At the HSE06 level, Mn on the Ge site in rutile GeO2 (space group No. 136) (charge 0, spin 3/2, about D2h symmetry, nucleus: Ge with 6 O at 1.87 to 1.91 Å, 3.43 Å from the atom with the most spin, mean of 4 alike) shows a nuclear quadrupole coupling constant CQ of ⁷³Ge of 17.8 MHz, an asymmetry parameter η of 0.74, a net spin within the atom's Voronoi cell of 0.002 electrons, a s contribution to the site's PAW-sphere spin magnetisation of 0.001 electrons and an atomic p spin population ρp (PAW sphere) of 0.001 electrons.